Simulation summary

crystal	system	method	remark	harmonic wavenumber [cm-1]
low-cristobalite SiO2(101) (single-silanol coverage: 4.9 nm⁻²)	band of the antisymmetric Si-C stretch of CH3 bonded to Si (mixed with the rock of CH3 bonded to Si; skeletal bend at Si bonded to two C and two O; one mode per cell) at the reacting site after the step O-H* + SiMe3(OEt) → O-SiMe2(OEt)* + CH4, cell covering 1.6 square nanometres	r2SCAN+rVV10	such values missed their lab check in r2SCAN+rVV10; the product may have lower forms	809